The reaction OH* + EtOH → OEt* + H2O (EtOH = ethanol) on methylated a-SiO2 slab modeling SiOCH, bearing 2.8 Si-CH3 groups and 1.4 OH groups per nm² (surface cell area 1.45 nm²) was studied in ωB97M-V//r2SCAN+rVV10 (remark: not checked against measurements; one patch of a glass that a learned potential made; the slab may have a lower form), where its E(adsorbed products) − E(separated reactants) equals -0.53 eV, its E(separated products) − E(separated reactants) equals -0.22 eV and its ΔE_des (gaseous product) equals 0.31 eV.
The ligand transfer O* + SF4 → O-SF3* + F*, which hands F to a top Ti atom (originally bonded to 5 O) on bare anatase TiO2(101) (1.55 nm² cell) was studied in HSE06-D3(BJ)//r2SCAN+rVV10 (remark: not checked against measurements), where its ΔE_rxn (separated reactants → product) equals -1.01 eV and its reaction energy relative to the separated reactants, at the most favorable site found equals -1.13 eV.
Within r2SCAN+rVV10//rev-vdW-DF2, HCl* → Cl* + H* on CO-precovered Rh(111) (7.9 CO/nm²) (supercell area of 1.01 nm²) (remark: not checked against measurements; the slab's lower magnetic state isn't used) is found to have a reaction energy for separately adsorbed reactants and products of -0.97 eV.
the reaction Mo(CH2CCH2)Cp(CO)2* → MoCp(CO)2* + CH2CCH2* on Mo(111) was studied in rev-vdW-DF2 (remark: this method puts whole depositions too far uphill), where its reaction energy for separately adsorbed reactants and products equals -0.23 eV.
CH2CHCCH2O* + O* → CHCHCCH2O* + OH* on Ru(10-11) was studied in rev-vdW-DF2 (remark: not checked against measurements), where its reaction energy for separately adsorbed reactants and products equals 0.35 eV.
WF6* + BH2* → WF5* + BH2F* on W(110) was studied in rev-vdW-DF2 (remark: this method puts whole depositions too far uphill; an adsorbed state has a lower form, perhaps behind a barrier), where its reaction energy for separately adsorbed reactants and products equals -1.77 eV.
Within rev-vdW-DF2//r2SCAN+rVV10, the etch step *TaCl3 + *Cl → TaCl4(g) (the Ta is an adatom, and takes Cl from the terrace) on Ta(110) with 4.9 Cl per nm² on its terrace (1.23 nm² cell) (remark: not checked against measurements; the open-shell product is less sure) is found to have a net reaction energy after product desorption of 4.35 eV and a negative of the adsorption energy of the gaseous product in its most stable adsorbed form found of 4.15 eV.
the surface step AlH(CH3)2* + RuCl4* → AlH(CH3)2Cl* + RuCl3* on the aluminum-terminated (100) face of RuAl was studied in optB88-vdW//rev-vdW-DF2 (remark: this method puts whole depositions too far uphill; a bond is so stretched that an adsorbate may be little more than its pieces), where its reaction energy for separately adsorbed reactants and products equals -0.26 eV.
the reaction SiIN(CH3)2* → SiN(CH3)2* + I* on Si-terminated C49-TiSi2(021) (axes a < c < b) was studied in r2SCAN+rVV10//rev-vdW-DF2 (remark: not checked against measurements), where its reaction energy for separately adsorbed reactants and products equals -0.68 eV.
Within optB88-vdW//r2SCAN+rVV10, the reaction Mo(CO)6 → Mo(CO)5* + CO* on bare cubic TaN(100), distorted (surface cell area 1.54 nm²) (remark: not checked against measurements; a structure isn't fully relaxed; its electronic state is in doubt; the ideal slab's distortion is peculiar to this cell) is found to have an E(adsorbed products) − E(separated reactants) of -2.64 eV.
dissociation of adsorbed SiHCl2 into adsorbed SiCl2 and an adsorbed H atom on Si-terminated IrSi(011) (axes b < a < c) was studied in r2SCAN+rVV10//rev-vdW-DF2 (remark: not checked against measurements), where its reaction energy for separately adsorbed reactants and products equals -0.38 eV.
Within optB88-vdW//rev-vdW-DF2, adsorbed Si3H8 + adsorbed Cl → adsorbed SiH3SiH2SiH2 + adsorbed HCl on Si-terminated CoSi2(111) (remark: not checked against measurements; an adsorbed state has a lower form, perhaps behind a barrier; a pose with a barely broken bond is lower) is found to have a reaction energy for separately adsorbed reactants and products of 0.17 eV.
Within r2SCAN+rVV10, the reaction MoCl5 → MoCl4* + Cl* (dissociative adsorption) on bare Si(100), with buckled dimers (p(2×2)) (1.18 nm² cell) (remark: not checked against measurements; its electronic state is in doubt; other bonds change too) is found to have a reaction energy ΔE, separated reactants → product of -4.71 eV.
Within RPBE//rev-vdW-DF2, the reaction Ti(CH3CH(CH2)CH3)CpCl2* + H* → TiCpCl2* + CH3CH(CH3)CH3* on Al-terminated Al3Ti(110) (remark: this method puts whole depositions too far uphill) is found to have a reaction energy for separately adsorbed reactants and products of -2.11 eV.
Within optB88-vdW//rev-vdW-DF2, the dissociation step CHC(ad) → CH(ad) + C(ad) on β-Mo2N(001) with mixed Mo/N termination (remark: not checked against measurements) is found to have a reaction energy for separately adsorbed reactants and products of -1.12 eV.
Within RPBE//rev-vdW-DF2, Ti(HI)NI2* → TiNI2* + HI* on N/Ti-terminated TiN(100) (remark: this method puts whole depositions too far uphill; a bond is so stretched that an adsorbate may be little more than its pieces) is found to have a reaction energy for separately adsorbed reactants and products of -0.09 eV.
the reaction Ni(iPr-amd)2* → Ni(iPr-amd)* + iPr-amd* on Ni/Si-terminated NiSi(111) (iPr-amd: N,N'-diisopropylacetamidinate) was studied in RPBE//rev-vdW-DF2 (remark: this method puts whole depositions too far uphill), where its reaction energy for separately adsorbed reactants and products equals -3.08 eV.
The reaction O-H* + HfCp(OMe)3 → O-Hf(C5H5)(OMe)2* + MeOH (HfCp(OMe)3 = (cyclopentadienyl)trimethoxohafnium) on a-HfO2 with an OH site density of 6.7 sites/nm² (surface cell area 1.19 nm²) was studied in r2SCAN+rVV10 (remark: not checked against measurements; includes a surface proton's move; one patch of a glass that a learned potential made), where its E(adsorbed products) − E(separated reactants) equals -2.01 eV, its E(separated products) − E(separated reactants) equals -1.42 eV and its ΔE_des (gaseous product) equals 0.59 eV.
the reaction TaH3Cp2* → TaH2Cp2* + H* on Si-terminated TaSi2(10-12) was studied in optB88-vdW//rev-vdW-DF2 (remark: this method puts whole depositions too far uphill), where its reaction energy for separately adsorbed reactants and products equals -0.88 eV.
Within HSE06-D3(BJ)//r2SCAN+rVV10, the reaction Ru(PhEt)(Et-chd) → Ru(PhEt)* + Et-chd (Ru(PhEt)(Et-chd) = (1-ethyl-1,4-cyclohexadiene)(ethylbenzene)ruthenium) on amorphous Si3N4 with 4.3×10¹⁴ cm⁻² NH2 and 4.3×10¹⁴ cm⁻² NH (surface cell area 1.16 nm²) (remark: not checked against measurements; its edge-sharing tetrahedra may be unusually reactive; one patch of a glass that a learned potential made; the slab has a lower form) is found to have an E(adsorbed products) − E(separated reactants) of 0.73 eV, an E(separated products) − E(separated reactants) of 1.34 eV and a ΔE_des (gaseous product) of 0.61 eV.
Al(CH3)ClF(a) → Al(CH3)Cl(a) + F(a) on IrAl(110)-Al/Ir was studied in RPBE//rev-vdW-DF2 (remark: this method puts whole depositions too far uphill), where its reaction energy for separately adsorbed reactants and products equals 0.64 eV.
the dissociation of adsorbed AlH3(N(CH3)3) into adsorbed AlH3 and adsorbed N(CH3)3 on Co(0001) was studied in optB88-vdW//rev-vdW-DF2 (remark: this method puts whole depositions too far uphill), where its reaction energy for separately adsorbed reactants and products equals 0.84 eV.
The reaction Si-N + H2O → Si-OH + H-N of one molecule with one Si-N bond in hydrogenated amorphous silicon carbonitride (a-SiCN:H, 39 at.% H, Si36N22C28H54 cell) (cleavage of one typical 1.77 Å bond between the attacked Si (bonded to 1 N, 3 C) and N (bonded to 3 Si, at 113° and 119° to the cleaved bond)) was studied in r2SCAN on r2SCAN+rVV10 geometries (remark: the same calculation in r2SCAN+rVV10 missed its lab check on reaction energies; the glass is a bond-switching model), where its ΔE_rxn (vs. free molecule + empty glass, negative = favourable) equals 0.49 eV.
Within r2SCAN+rVV10, the reaction BH3(g) + H* → BH2* + H2(g) (exchange with a surface group; the two bonds swap partners) at a surface Si atom on H-covered Si(001)-2×1, with one C atom just under the site (2.36 nm² cell) (remark: not checked against measurements) is found to have an E(separated products) − E(separated reactants) of -0.27 eV, a ΔE_rxn from the separated reactants to the adsorbed products, prior to desorption of -0.27 eV and a desorption energy of the volatile product of 0.00 eV.
AlH(CH3)Cl(a) → Al(CH3)Cl(a) + H(a) on NiAl(110)-Al/Ni was studied in optB88-vdW//rev-vdW-DF2 (remark: this method puts whole depositions too far uphill), where its reaction energy for separately adsorbed reactants and products equals -0.06 eV.
The reaction SiH4 → SiH3* + H* on a-Al2O3 with an OH site density of 7.2 sites/nm² (surface cell area 1.11 nm²) was studied in optB88-vdW//r2SCAN+rVV10 (remark: not checked against measurements; one patch of a glass that a learned potential made; the slab has a lower form), where its reaction energy from the separated reactants to the adsorbed products, with the surface annealed equals 0.21 eV.
The reaction [C5HF6O2]* + Ru(tmm)(CO)3 → [C5HF6O2]Ru(tmm)(CO)2* + CO (Ru(tmm)(CO)3 = tricarbonyl(trimethylenemethane)ruthenium) at a full inhibitor layer of hexafluoroacetylacetone (enol) (bound by Hhfac → C5HO2F6* + ½ H2; 2.7 per nm²) on bare Cu(111) (1.48 nm² cell) was studied in r2SCAN+rVV10 (remark: not checked against measurements; the separated products may be too high), where its E(separated products) − E(separated reactants) equals 1.76 eV.
Within rev-vdW-DF2, the reaction CHNHC* → CNHC* + H* on Ni(111) (remark: not checked against measurements) is found to have a reaction energy for separately adsorbed reactants and products of 0.19 eV.
the reaction SiClCH3* → SiCH3* + Cl* on Si-terminated NbSi2(10-12) was studied in r2SCAN+rVV10//rev-vdW-DF2 (remark: not checked against measurements), where its reaction energy for separately adsorbed reactants and products equals -0.88 eV.